DFT results

Q: What does DFT-r2SCAN give for cubic HgZr3N in Pm-3m?
A: The largest atom-resolved magnetic moment is 0.08 μB, the saturation magnetic polarisation Js is 0.07 T and the magnitude of the spin polarisation P at the Fermi energy is 8 %.